Simulation summary

With HISS, we obtain for a regular As-As bond with added O near the interface of Al$_{2}$O$_{3}$ on As-terminated GaAs(001) (at a depth of 1.0 Å in GaAs, measured from interface 1 between its upper As-terminated (001) face and Al$_{2}$O$_{3}$) (remark: one site in one model; one charge is only metastable; the passivant doesn't stay bonded at the defect; the defect moves or rebonds away from this site; includes a wider rearrangement of the stack; the same calculation in HSE06 missed its lab check) an energy of the +2/0 transition level relative to the valence-band edge of GaAs of -0.07 eV and an energy of the +1/0 transition level relative to the valence-band edge of GaAs of -0.62 eV.
With DFT (r2SCAN), we obtain for an O-vacancy defect close to the HfO$_{2}$-on-GaAs(001) interface (GaAs termination: Ga) (2.3 Å into the amorphous HfO2 from interface 2, the lower cation-terminated (001) face of GaAs against HfO2, at a site bonded to 3 Hf) (remark: one site in one model; one charge is only metastable; the defect moves or rebonds away from this site; a charge may be bound only by the small cell; the same calculation in HSE06 missed its lab check) an energy of the +1/0 transition level relative to the valence-band edge of GaAs of 1.06 eV.